PBEsol, harmonic run on Tl2PdSnSe4 (I4/mcm), element: Tl finished: 1D u_rms (Tl, 298 K, PBEsol) = 0.204 Å